Calculated properties

## lead copper hafnium oxide PbCuHfO4 [I4mm]
MACE-MPA-0 (machine-learned potential) results
E_f: -1.99 eV atom⁻¹